First-principles data

AlN, vacancy-Zn pair (V_Al–Zn_Al), charge 0, spin 1, about Cs symmetry, nucleus: Al with 4 N at 1.84 to 1.89 Å, 1.89 Å from the atom with the most spin, mean of 2 alike by PBEsol on HSE06 geometries (remark: the ground state is unsure; may be spin-contaminated; the isotropic part lacks core polarization) → isotropic component of the aluminum-27 hyperfine interaction -12.2 MHz, axial part b of the aluminum-27 hyperfine interaction (A∥ = A_iso + 2b) 0.53 MHz
α-Al2O3 (R-3c), C on Al's site next to Y on Al's site, charge +2, spin 1/2, about C1 symmetry, nucleus: Al with 6 O at 1.82 to 2.00 Å, 1.82 Å from the atom with the most spin by PBEsol on HSE06 geometries (remark: the isotropic part lacks core polarization) → isotropic component of the aluminum-27 hyperfine interaction -19.8 MHz, axial part b of the aluminum-27 hyperfine interaction (A∥ = A_iso + 2b) 1.37 MHz